Computed values

Q: What does r2SCAN+rVV10 give for LaMgAgP<sub>2</sub> [P3m1, trigonal]?
A: The formation enthalpy is -1.04 eV atom⁻¹.

Task: estimate the r2SCAN+rVV10 result for NaZnAs [F-43m].
Answer: mass per unit volume 4.50 g/cc, formation energy with respect to competing phases 149 meV/atom and cohesion energy 2.34 eV atom⁻¹

Task: estimate the DD-r2SCANH with spin-orbit coupling result for LiYSe2 [R-3m].
Answer: calculated band gap 2.79 eV

Q: What does r2SCAN meta-GGA give for YCu<sub>4</sub>O<sub>8</sub>Cl [I4/mmm, tetragonal]?
A: The maximum on-site magnetic moment is 0.22 μ_B, the μ_0M_s is 0.12 T, the absolute spin polarisation at the Fermi level is 100 % and the energy of the lowest non-ferromagnetic order relative to the ferromagnetic state is 5 meV per magnetic atom.

Q: What does r2SCAN meta-GGA give for Cs<sub>2</sub>Au<sub>2</sub>BeAs<sub>2</sub> [C2/m, monoclinic]?
A: The volume is 35.2 Å³ per atom.

Task: estimate the r2SCAN meta-GGA result for palmierite-type strontium orthophosphate.
Answer: magnetic moment 0.00 Bohr magnetons per atom

Task: estimate the r2SCAN meta-GGA result for Cu<sub>3</sub>SiTe<sub>3</sub> [R-3, rhombohedral].
Answer: mass per unit volume 5.92 g/cc and cohesion energy 3.34 eV atom⁻¹

In experiments on AgBiSe2 (P-3m1), the formation enthalpy is -94.1 kJ/mol (298 K, EMF).
Task: estimate the HSEsol result for rhombohedral silver bismuth selenide.
Answer: formation enthalpy -0.31 eV atom⁻¹